DFT-r2SCAN run on triclinic Cu₂C₃S₃ (P1̄), Sb-on-C substitution (site 1 of 3), 1 in 12 finished: density of states within about 0.4 eV of the Fermi level = 0.268 states/eV per atom
mBEEF run on Mo3RuCo2Si3 (P3m1) finished: density of states within about 0.4 eV of the Fermi level = 0.527 states/eV per atom